Computed values

| Formula | System | Functional | Remark | Result |
|---|---|---|---|---|
| substitutional Cu on the Si sublattice at the (211) twin boundary in C11b MoSi₂ | 1 solute atom per 0.85 nm² | DFT-r2SCAN | not checked against measurements | energy change on moving the solute from a substitutional site in bulk MoSi₂ to the most stable segregation site -0.71 eV |
| substitutional Ru on a Mo site at the tetragonal MoSi₂(110)/β-Si₃N₄(0001) coincidence interface | substituting on the most open Mo site, one solute atom per 0.53 nm², matched at 3:1 surface cells, rotated by 29.9°, Si₃N₄ strained by 3.1% and 2.8% | DFT-r2SCAN | not checked against measurements; an idealized interface, with no sites tried inside the Si3N4 | E_seg vs. substitutional solute in bulk MoSi₂ (E_seg < 0: segregation favored) -2.24 eV |